Simulation summary

formula, space group, system, theory, remark, CQ(⁶⁹Ga) [MHz], net spin within the atom's Voronoi cell [electrons]
wurtzite GaN, P63mc, "Fe on Ga's site next to Li on Ga's site, charge 0, spin 5/2, about C1 symmetry, nucleus: Ga with 4 N at 1.93 to 1.95 Å, 4.51 Å from the atom with the most spin", PBEsol on HSE06 geometries, the ground state is unsure; may be spin-contaminated; not a gapped ground state in this method, 10.5, 0.000
beta-gallium sesquioxide, -, "carbon substituting for oxygen neighboring a lithium interstitial defect (C_O–Li_i), charge 0, spin 1/2, on the O site with 4 Ga at a mean 2.01 Å, about C1 symmetry, nucleus: Ga with 5 O at 1.89 to 2.14 Å, 1 C at 2.00 Å and 1 Li at 2.27 Å, 2.0 Å from the atom with the most spin", r2SCAN on HSE06 geometries, this charge is never the stable one, -50.7, -0.004